Simulation summary

formula & system & method & remark & ΔΔE_TS (covered − clean, each vs. gas phase) [eV] \\
\hline
reaction Pt(PF3)* → Pt* + PF3* on Si-terminated PtSi(011) (axes b < a < c) precovered with 12.7 Pt per nm² & 1.58 nm² surface supercell & RPBE//rev-vdW-DF2 & the layer has a lower arrangement that the search missed; the barrier may be far too high, as the path may not begin at the reactant's lowest pose; the surface itself rearranges; counts from the reactant's rearranged layer; the top may be too high, as its layer is in a higher form than the reactant's; the layer is metastable; only an estimate, as no saddle converged & -1.13 \\
the reaction Rh(C2H4)2(acac)* → Rh(CH3C(O)CHC(CH2)O)(C2H4)2* + H* on Rh(211) precovered with 5.6 Al per nm² & 1.78 nm² cell, acac: acetylacetonate & optB88-vdW//rev-vdW-DF2 & the same calculation in rev-vdW-DF2 missed its lab check on clean surfaces' barriers; it binds differently on the clean surface & 0.09 \\